Calculated properties

r2SCAN+rVV10 predicts that a silver indium selenide (101) [I-42d]/cadmium germanium arsenide (101) [I-42d] heterostructure, fit 2 (remark: this method missed its lab check) has a valence band discontinuity ΔEv (positive if higher in the film) of -0.18 eV and a conduction band discontinuity ΔEc (positive if higher in the film) of 0.04 eV.

r2SCAN+rVV10 with HSE06 band edges predicts that a La4Ti3O12(0001) [R-3]/lead telluride (111) [Fm-3m] heterostructure has a valence band discontinuity ΔEv (positive if higher in the film) of -2.45 eV.

r2SCAN+rVV10 with HSE06 band edges gives P4/nmm ThOS(001) on Pm-3m PbTiO3(100) a valence band discontinuity ΔEv (positive if higher in the film) of -1.10 eV and a conduction band discontinuity ΔEc (positive if higher in the film) of -1.96 eV.

r2SCAN+rVV10 with HSE06 band edges predicts that P63/mmc MoSe2(0001) on Pnma GeSe(100) has a valence band discontinuity ΔEv (positive if higher in the film) of -0.48 eV and a conduction band discontinuity ΔEc (positive if higher in the film) of -0.42 eV.

r2SCAN+rVV10 with HSE06 band edges gives an AlInAs2(100) [P-4m2] [zincblende (110)]/copper(I) iodide (11-20) [P6_3mc] heterostructure a valence band discontinuity ΔEv (positive if higher in the film) of 0.35 eV and a conduction band discontinuity ΔEc (positive if higher in the film) of -0.85 eV.

r2SCAN+rVV10 with HSE06 band edges predicts that a GST(0001) [P-3m1]/bismuth oxyselenide (103) [I4/mmm] heterostructure has a valence band discontinuity ΔEv (positive if higher in the film) of 0.65 eV.

r2SCAN+rVV10 gives P-4m2 HgCdTe2(112) [zincblende (110)] on I-42d AgInTe2(110), fit 3 (remark: not checked against measurements) a valence band discontinuity ΔEv (positive if higher in the film) of -0.09 eV and a conduction band discontinuity ΔEc (positive if higher in the film) of -0.43 eV.

r2SCAN+rVV10 with HSE06 band edges gives F-43m SiC(110) on Ia-3 Lu2O3(110) a valence band discontinuity ΔEv (positive if higher in the film) of 2.36 eV and a conduction band discontinuity ΔEc (positive if higher in the film) of -1.13 eV.

r2SCAN+rVV10 with HSE06 band edges predicts that a lithium oxide (111) [Fm-3m]/magnesium aluminate (111) [Fd-3m] heterostructure has a valence band discontinuity ΔEv (positive if higher in the film) of 0.69 eV and a conduction band discontinuity ΔEc (positive if higher in the film) of 0.09 eV.

r2SCAN+rVV10 with HSE06 band edges gives an osmium diantimonide (010) [Pnnm]/silicon triboride (100) [Imma] heterostructure a valence band discontinuity ΔEv (positive if higher in the film) of 0.42 eV and a conduction band discontinuity ΔEc (positive if higher in the film) of -0.88 eV.

r2SCAN+rVV10 with HSE06 band edges gives P-4m2 AlInP2(001) [zincblende (100)] on Pnma LaYO3(100) a valence band discontinuity ΔEv (positive if higher in the film) of 2.35 eV and a conduction band discontinuity ΔEc (positive if higher in the film) of -1.82 eV.

r2SCAN+rVV10 with HSE06 band edges gives a tungsten diselenide (0001) [P6_3/mmc]/tin diselenide (0001) [P-3m1] heterostructure (remark: this method missed its lab check) a valence band discontinuity ΔEv (positive if higher in the film) of 0.95 eV and a conduction band discontinuity ΔEc (positive if higher in the film) of 1.10 eV.

r2SCAN+rVV10 with HSE06 band edges gives a LaOS(201) [Cmce]/indium arsenide (110) [F-43m] heterostructure a valence band discontinuity ΔEv (positive if higher in the film) of -0.53 eV and a conduction band discontinuity ΔEc (positive if higher in the film) of 1.69 eV.

r2SCAN+rVV10 with HSE06 band edges predicts that a magnesium germanium phosphide (110) [I-42d]/tin dioxide (110) [P4_2/mnm] heterostructure has a valence band discontinuity ΔEv (positive if higher in the film) of 2.23 eV and a conduction band discontinuity ΔEc (positive if higher in the film) of 1.46 eV.

r2SCAN+rVV10 with HSE06 band edges predicts that a barium molybdate (101) [I4_1/a]/disilicon dinitride oxide (110) [Cmc2_1] heterostructure has a valence band discontinuity ΔEv (positive if higher in the film) of -1.08 eV and a conduction band discontinuity ΔEc (positive if higher in the film) of -2.20 eV.

r2SCAN+rVV10 with HSE06 band edges gives Im-3 IrP3(100) on I4mm BaSrTi2O6(110) [perovskite (100)] a valence band discontinuity ΔEv (positive if higher in the film) of 3.32 eV and a conduction band discontinuity ΔEc (positive if higher in the film) of 0.71 eV.